First-principles data

crystal	space group	case	method	remark	result
zinc-blende SiGe	F-43m	vacancy of Ge, an ordered alloy, net spin 0 μB at charge 0 and 1 μB at charge -1	HISS	the same atoms are lower as another defect; a lower electronic state was found; the spin is unsure; from an extrapolated curve; such barriers missed their lab check, and real ones can be far lower	height of the crossing point above the initial-state minimum in the configuration coordinate diagram, electron capture at q = 0 0.24 eV
c-silicon	-	Al at a substitutional site neighboring Au at a substitutional site, net spin 1 μB at charge +1 and 2 μB at charge 0	HISS	the spin is unsure; the carrier changes its orbital on the way; from an extrapolated curve; such barriers missed their lab check, and real ones can be far lower	classical barrier to hole trapping by the defect in charge state 0, from configuration-coordinate curves 0.02 eV